DFT results

According to r2SCAN meta-GGA, tetragonal TiScP [P4/nmm] has a nearest-neighbour Ti–P distance of 2.61 Å and a nearest-neighbour Sc–P distance of 2.75 Å.
At the r2SCAN meta-GGA level, HfNbMo [Amm2] shows a R at λ = 450 nm of 59 %, a R at λ = 550 nm of 62 %, a R at λ = 633 nm of 64 % and a R at λ = 650 nm of 64 %.